First-principles data

We ran vdW-DF on a P$_\text{N}^{0}$ center in trigonal Ga$_4$NP$_3$ (space group P3m1, trigonal) (relative to the pure elements, supercell of 32 atoms) (remark: doubtful: it includes the strain energy of another functional's geometry) and found that its formation enthalpy is -0.03 eV.

We ran PET-OMat-S (machine-learned potential) on a V$_\text{Au}^{0}$ center in tetragonal Fe$_2$RhAu (space group P4/mmm, tetragonal) (relative to the pure elements, supercell of 32 atoms) and found that its formation enthalpy is 2.04 eV.

When a Li$_\text{i}^{0}$ center in tetragonal RbCl$_2$F (space group P4/mmm, tetragonal) (relative to the pure elements, supercell of 32 atoms) is calculated with r2SCAN meta-GGA, the formation enthalpy is -2.97 eV.

When a V$_\text{Sr}^{0}$ center in cubic Cs$_2$SrCdCl$_6$ (space group Fm-3m, cubic) (relative to the pure elements, supercell of 40 atoms) is calculated with MACE-MPA-0 (machine-learned potential), the formation enthalpy is 8.14 eV.

We ran GAM on a V$_\text{Ga}^{0}$ center (10-fold site) in rhombohedral Mg$_6$Ga$_5$N (space group R-3c, rhombohedral) (relative to the pure elements, supercell of 24 atoms) (remark: doubtful: it includes the strain energy of another functional's geometry) and found that its formation enthalpy is 0.95 eV.

When a Si$_\text{Al}^{0}$ center in tetragonal YAlSi (space group I4$_1$md, tetragonal) (relative to the pure elements, supercell of 30 atoms) is calculated with r2SCAN+D3(BJ) (remark: doubtful: it includes the strain energy of another functional's geometry), the formation enthalpy is 0.48 eV.

When a neutral Sn-on-Cu antisite (site 5 of 5) in AuCu5Sn3Bi3 (space group P3m1) (36-atom cell, from the pure elements) is calculated with DFT (PBEsol), the formation enthalpy is 0.68 eV.

When a H$_\text{i}^{0}$ center in rhombohedral Sc$_4$Pt$_3$Ag (space group R-3m, rhombohedral) (relative to the pure elements, supercell of 32 atoms) is calculated with PET-OMat-S (machine-learned potential), the formation enthalpy is -0.02 eV.